Computed values

ordered In0.25Ga0.75Sb [Pm] by PBEsol+D3(BJ) (remark: doubtful: it includes the strain energy of another functional's geometry) => ΔEf 0.0 eV per atom
Hf4AuC2P [P-6m2] by DFT-r2SCAN => ΔEf -1.0 eV per atom
TiGeO4 [I-4m2] by RPA@r²SCAN => ΔEf -2.5 eV per atom
InAlSb2 [Cmmm] by PET-OMAD-S (machine-learned potential) => ΔEf 0.1 eV per atom
Ta2Ru2NiCo3 [C2/m] by PET-OMat-S (machine-learned potential) => ΔEf -0.2 eV per atom
InGa4N2As3 [R3m] by DFT-HSE06 (remark: doubtful: it includes the strain energy of another functional's geometry) => ΔEf -0.1 eV per atom
KAlSiO4 [I-4] by SCAN+rVV10 => ΔEf -3.1 eV per atom; vs expt.: KAlSiO4 (kaliophilite): formation enthalpy -2121.3 kJ/mol (298 K)
W2SO5 [P4mm] by DFT (LDA) (remark: doubtful: it includes the strain energy of another functional's geometry) => ΔEf -2.0 eV per atom
CaMgSn2O6 [Imm2] by MACE-MPA-0+D3(BJ) (machine-learned potential) => ΔEf -2.4 eV per atom
Mg4Sb2O [I4/mmm] by DFT (LDA) => ΔEf -1.1 eV per atom
MgCdZnO3 [P3m1] by DFT-r2SCAN => ΔEf -1.9 eV per atom
Zr2NiSb [Amm2] by DFT-HSE06 => ΔEf -0.6 eV per atom
SrAl2O4 [Ama2] by r²SCAN+rVV10 => ΔEf -3.3 eV per atom; vs expt.: SrAl2O4 (α, P21): formation enthalpy -2338.9 kJ/mol (298 K)
MoHgInF6 [P312] by DFT-HSE06 => ΔEf -2.1 eV per atom
ordered Ba0.5Ca0.5Si2 [P-3m1] by DFT (LDA) => ΔEf -0.4 eV per atom
Zn3SeTe2 [P3m1] by vdW-DF-cx => ΔEf -0.4 eV per atom